| compound | space group | system | functional | remark | result |
|---|---|---|---|---|---|
| (101) tetragonal AuNiSn4 surface | P4/mmm, no. 123 | 3.7 Å thin film | r2SCAN meta-GGA | - | E_vac − EF 4.34 eV |
| Zr4Sn4Fe2CoNi | P4 | - | r2SCAN meta-GGA | doubtful: it includes the strain energy of another functional's geometry | Zr2Sn2FeCo–Zr2Sn2FeNi mixing energy (P4212 endmembers as reference) -19.32 meV/atom |
| rhombohedral BaSrZn2 | R3m, no. 160 | V_Zn (q = 0) defect (site 2 of 2), 28-atom cell, chemical potentials of the pure elements | HSE06 hybrid DFT | doubtful: it includes the strain energy of another functional's geometry | formation energy E_f 0.76 eV |
| (10-10) hexagonal AuO2Rh surface | P6_3/mmc, no. 194 | 5.3 Å thin film | HISS+SOC | - | IP 5.39 eV |
| PtAu4Ag | Cmc21 | - | optPBE-vdW | doubtful: it includes the strain energy of another functional's geometry | formation energy per atom 0.00 eV atom⁻¹ |
| (100) tetragonal NNiSiY surface | P4/nmm, no. 129 | 7.2 Å thin film | PBEsol+DMFT | - | highest long-lived on-site d-electron moment in the paramagnetic (PM) phase 0.060 μ_B; largest instantaneous d-shell moment m_inst 0.977 μ_B; mass enhancement factor 1.108 |
| TiNiGe | P4/nmm | - | r²SCAN-L | - | density of states within about 0.4 eV of the Fermi energy 0.574 states/eV per atom |
| Mo4Ta3 | - | thin film exposing the (001) face, around 11 Å thick, {100} surface in the parent cubic setting, substitutional Nb on the outermost Mo sites | DFT (PBEsol) | - | theoretical band-gap energy 0.00 eV |